{"compound": "monoclinic Ge5Si2C9", "space_group": "#6", "system": "neutral carbon-site vacancy (V_C) (site 1 of 9), supercell size: 32 atoms, reference: pure elements", "method": "DFT (LDA)", "remark": "doubtful: it includes the strain energy of another functional's geometry", "ΔEf [eV]": 0.30}
{"compound": "tetragonal Ca2AgCu4As3", "space_group": "#115", "system": "neutral arsenic-site vacancy (V_As) (4-fold site), supercell size: 30 atoms, reference: pure elements", "method": "DFT (r2SCAN)", "ΔEf [eV]": 2.32}
{"compound": "trigonal In3Al3N2As4", "space_group": "#156", "system": "neutral indium-site vacancy (V_In) (next to 4 As), supercell size: 36 atoms, reference: pure elements", "method": "r²SCAN+SOC", "remark": "doubtful: it includes the strain energy of another functional's geometry", "ΔEf [eV]": 2.05}
{"compound": "W2Ru5Co", "space_group": "Amm2", "system": "neutral W vacancy (site 1 of 2), 32-atom cell, from the pure elements", "method": "DFT-PBEsol", "ΔEf [eV]": 3.69}
{"compound": "tetragonal YFeIn5", "space_group": "#123", "system": "neutral boron in an interstitial position (B_i), supercell size: 28 atoms, reference: pure elements", "method": "DFT-PBEsol", "ΔEf [eV]": 1.77}
{"compound": "orthorhombic CdHg4S2Se3", "space_group": "#44", "system": "neutral mercury self-interstitial (Hg_i), supercell size: 30 atoms, reference: pure elements", "method": "PET-OMat-S (machine-learned potential)", "ΔEf [eV]": 1.33}
{"compound": "monoclinic In6GaTe4Se3", "space_group": "#8", "system": "neutral indium-site vacancy (V_In) (site 3 of 6), supercell size: 42 atoms, reference: pure elements", "method": "DFT-PBEsol", "ΔEf [eV]": 0.14}
{"compound": "rhombohedral ordered In0.5Ga0.5P", "space_group": "#160", "system": "neutral phosphorus antisite on the indium site (P_In) (site 1 of 4), supercell size: 48 atoms, reference: pure elements", "method": "GAM", "remark": "doubtful: it includes the strain energy of another functional's geometry", "ΔEf [eV]": 1.89}
{"compound": "tetragonal Cu3BiS4", "space_group": "#121", "system": "neutral hydrogen in an interstitial position (H_i), supercell size: 32 atoms, reference: pure elements", "method": "AM05", "remark": "doubtful: it includes the strain energy of another functional's geometry", "ΔEf [eV]": 0.10}
{"compound": "monoclinic Al6N2P3As", "space_group": "#8", "system": "neutral lithium in an interstitial position (Li_i), supercell size: 36 atoms, reference: pure elements", "method": "DFT (LDA)", "remark": "doubtful: it includes the strain energy of another functional's geometry", "ΔEf [eV]": 0.17}
{"compound": "hexagonal ordered Hf0.25Zr0.75N", "space_group": "#187", "system": "neutral nitrogen-site vacancy (V_N) (next to 6 Zr), supercell size: 32 atoms, reference: pure elements", "method": "rev-vdW-DF2", "remark": "doubtful: it includes the strain energy of another functional's geometry", "ΔEf [eV]": 3.80}
{"compound": "orthorhombic TiFePd4", "space_group": "#65", "system": "neutral palladium antisite on the iron site (Pd_Fe), supercell size: 36 atoms, reference: pure elements", "method": "DFT-PBEsol", "ΔEf [eV]": -0.60}